Calculated properties

DFT-r2SCAN run on BaYGe2 (space group Pmmn) finished: magnetic moment = 0.00 μB per atom
DFT-r2SCAN run on CCd2Cr2 (space group P-3m1) finished: atomic volume = 14.8 Å3/atom
DFT-r2SCAN run on Cu2O6W (space group Fddd) finished: formation enthalpy = -1.17 eV atom⁻¹
DFT-r2SCAN run on B5BaO4 (space group Pmn21), (110) facet finished: surface energy σ = 1.53 J m⁻²